formula	symmetry	case	theory	remark	result
alpha-FSY (100)	P4/nmm	film thickness 14.9 Å	SG4	-	E_vac − E_VBM 5.43 eV
CSi6Sn (010)	Cm	film thickness 7.3 Å	HSE06	doubtful: it includes the strain energy of another functional's geometry	surface energy 1.09 J m⁻²
Co3NiPt3 (11-20)	R3m	film thickness 4.0 Å	GGA-PBEsol	-	surface energy 2.43 J m⁻²
AlGaPSb	Cm	-	r²SCAN	-	ΔE_f -0.36 eV/atom
Ba6NiPt	P-31c	-	GGA-PBEsol	-	near-Fermi-level density of states (DOS, window half-width ≈ 0.4 eV) 0.849 states/eV per atom
AuCu5Sn6 (11-20)	R-3	film thickness 10.8 Å	HSE06	-	theoretical VBM–CBM gap 0.00 eV
HfZrAu2	P4mm	-	GGA-PBEsol	-	second-order elastic constant C33 222.3 GPa; second-order elastic constant C44 88.23 GPa; ν (Hill average) 0.305; longitudinal acoustic velocity (polycrystalline average) 4.084 km s⁻¹; transverse sound velocity v_t of the polycrystalline aggregate 2.163 km s⁻¹; Debye temperature from elastic constants 269.3 K
InPd3Ti2	P-3m1	Zr replacing Ti (next to 3 In, 8 Pd and 3 Ti), 1 of 12 replaced	HSE06	-	substitution energy E_sub -0.36 eV
BaCaZn	-	(100) slab, around 14 Å in thickness, indices relative to the ordered structure's axes, outermost Ca exchanged for Sr	HSE06	-	E_vac − E_F 2.68 eV
GaMgPd5	P4/mmm	-	r²SCAN	-	near-Fermi-level density of states (DOS, window half-width ≈ 0.4 eV) 0.608 states/eV per atom
CSb2Ti4	-	(001) slab, around 14 Å in thickness, indices relative to the ordered structure's axes, outermost Ti exchanged for V	HSE06	-	E_vac − E_F 4.08 eV
Ba2PbSe4Sr	P2/m	neutral Sr-on-Ba antisite defect (site 1 of 2), 32-atom supercell	HSE06	-	theoretical largest gap near E_F 2.903 eV; theoretical E_LUMO − E_HOMO 2.903 eV
Sr2BiF2	I4/mmm	(101) surface, 3.9 Å film	r²SCAN	-	mean nearest-neighbor separation 2.571 Å; vertical distance between the film's topmost and bottommost nuclei 2.176 Å; shortest interatomic distance d_min 2.387 Å
Al3CoPd2 (101)	P4/mmm	film thickness 11.1 Å	TM	doubtful	E_vac − E_F 4.33 eV
AsNb4P3Rh4	Pm	-	optB86b-vdW	doubtful: it includes the strain energy of another functional's geometry	excess enthalpy over a mechanical mixture of Pnma NbRhP and Pnma NbRhAs 2.054 meV atom⁻¹
Hf2GaC	P63/mmc	(11-20) surface, 4.9 Å film	GGA-PBEsol	-	theoretical VBM–CBM gap 0.00 eV
In3Se (11-20)	R-3m	film thickness 5.9 Å	r²SCAN	doubtful	E_vac − E_F 3.95 eV
L12 Rh3V	-	Sb replacing vanadium, 1 of 8 replaced	WC	-	near-Fermi-level density of states (DOS, window half-width ≈ 0.4 eV) 0.758 states/eV per atom
FeNi5	Amm2	-	GGA-PBEsol	-	near-Fermi-level density of states (DOS, window half-width ≈ 0.4 eV) 1.162 states/eV per atom; degree of spin polarisation around E_F -58.71 %; maximum local spin moment 2.661 Bohr magnetons
Pt2Si3	P63/mmc	Re replacing Si (4-fold site), 1 of 18 replaced	rMS-RPBEl	doubtful: it includes the strain energy of another functional's geometry	substitution energy E_sub 3.02 eV
ordered WSe1.5Te0.5	P-6m2	-	r²SCAN+D3(BJ)	-	cell parameter a 3.351 Å; length of lattice vector c 26.73 Å
Hf6PtTe2	P31m	neutral Hf-on-Te antisite, 27-atom cell	OFR2	-	near-Fermi-level density of states (DOS, window half-width ≈ 0.4 eV) 0.681 states/eV per atom
AuLa4Pt3	Pmm2	neutral La-site vacancy (next to 2 Au and 5 Pt), 32-atom supercell	GGA-PBEsol	-	near-Fermi-level density of states (DOS, window half-width ≈ 0.4 eV) 0.736 states/eV per atom
HfTi2Ni2Si3	Pm	Cu substituting for Ni (5-fold site), 1 in 8	r²SCAN	-	cell parameter a 4.583 Å; b-axis length 3.612 Å; length of lattice vector c 7.040 Å; mean distance between the dopant and its 5 nearest neighbours 2.455 Å; relative change in mean atomic volume 0.363 %